DFT results

crystal, case, method, remark, result
"orthorhombic (oIII, Pca2_1) Hf0.5Zr0.5O2 with 1.56% of its oxygen sites left vacant without charge compensation", "(001) layer biaxially strained by +2%, one Hf16Zr16O63 quasirandom cell, no configurational averaging", r2SCAN meta-GGA, not checked against measurements, calculated band gap (counting any defect levels) 1.67 eV
silver, "O_{i} migration, path: the lowest for long-range travel", DFT (PBEsol), this method missed its lab check, migration barrier at a hydrostatic volume change of -1.5% 0.529 eV; migration barrier at a hydrostatic volume change of +1.5% 0.474 eV; migration barrier at -2% biaxial strain in the (111) plane in the most favourable orientation 0.442 eV; migration barrier at +2% biaxial strain in the (111) plane in the most favourable orientation 0.275 eV; migration barrier at -1% strain under uniaxial stress along [100] in the most favourable orientation 0.502 eV; migration barrier at +1% strain under uniaxial stress along [100] in the most favourable orientation 0.497 eV